First-principles data

* Ca3Pt2Zn9 (space group Immm): r2SCAN average Bader charge of Ca 1.38 e, average Bader charge of Pt -1.27 e, average Bader charge of Zn -0.18 e
* I2SYb2 (space group R-3m, no. 166): r2SCAN+rVV10 average Bader charge of Yb 1.49 e, average Bader charge of S -1.56 e, average Bader charge of I -0.71 e
* Ag3AuBa2Sb4 (space group P-4m2, no. 115): r2SCAN+rVV10 average Bader charge of Ba 1.33 e, average Bader charge of Ag -0.25 e, average Bader charge of Au -0.64 e, average Bader charge of Sb -0.32 e
* C10H12Br4Cl2CuN2O (space group P-1, no. 2): r2SCAN+rVV10 average Bader charge of Cl -0.20 e
* BaAgAuSiTe4 (space group C2): r2SCAN+rVV10 average Bader charge of Ag 0.16 e, average Bader charge of Ba 1.45 e, average Bader charge of Au -0.26 e, average Bader charge of Si 0.88 e, average Bader charge of Te -0.56 e
* Cl2Li5PS4 (space group Amm2, no. 38): r2SCAN average Bader charge of Li 0.90 e, average Bader charge of P 1.55 e, average Bader charge of S -1.06 e, average Bader charge of Cl -0.92 e
* Cu3S4Sn (space group I-42m, no. 121): r2SCAN average Bader charge of Cu 0.59 e, average Bader charge of Sn 1.51 e, average Bader charge of S -0.82 e
* Al2Mg2S5 (space group P-3m1, no. 164): r2SCAN+rVV10 average Bader charge of Mg 1.71 e, average Bader charge of Al 2.33 e, average Bader charge of S -1.62 e